Simulation summary

r2SCAN on r2SCAN+rVV10 geometries run on free-standing (001) slab of polar orthorhombic (Pca21) ZrO₂ with 6 cation layers, polar axis c, 1×2 cell, with 2 × (OH⁻ added on the positive face and H⁺ added on the negative face), doped with 2 Ga for Zr and 1 O vacancy per 53 Å² cell, dopants in the outermost cation layer at the polarization's positive face (remark: not checked against measurements; includes a lasting rearrangement of the host) finished: dopant solution energy per Ga atom, β-Ga₂O₃ consumed and monoclinic ZrO₂ released = 0.151 eV per Ga
LDA on r2SCAN+rVV10 geometries run on unsupported 6-cation-layer slab model of the rutile (P42/mnm) TiO₂ (110) surface, 2×1 cell, bare, doped with 2 Ga for Ti and 1 O vacancy per 38 Å² cell, dopants in the second cation layer (remark: not checked against measurements) finished: solution energy (taking up β-Ga2O3 and giving off rutile TiO2) = 0.876 eV per Ga, change in E_vac(dopant side) − E_vac(far side) due to doping = 0.40 eV